First-principles data

With r2SCAN+rVV10, we obtain for Ir3S8 [R-3, rhombohedral] a ΔH_f of -0.46 eV per atom.

Calculations on K2Pt3O8 [C2/m] with DFT (r2SCAN) yield a ΔH_f of -0.91 eV per atom.

Calculations on NbMo2Si6 [I4/mmm, tetragonal] with DFT (r2SCAN) yield a ΔH_f of -0.45 eV per atom.

With DFT (r2SCAN), we obtain for lithium zinc thiophosphate (LiZnPS4) [I-4, tetragonal] a ΔH_f of -0.77 eV per atom.

Calculations on SrRh3Si2 [Imma, orthorhombic] with DFT (r2SCAN) yield a ΔH_f of -0.95 eV per atom.

Calculations on CuHgInTe3 [Cm] with r2SCAN+rVV10 yield a ΔH_f of -0.27 eV per atom.

Calculations on Ba11Sr4PdO16 [I4/mmm, tetragonal] with r2SCAN0 yield a ΔH_f of -2.59 eV per atom.

With DFT (r2SCAN), we obtain for Mn6Fe2Co [P21/m, monoclinic] a ΔH_f of 0.06 eV per atom.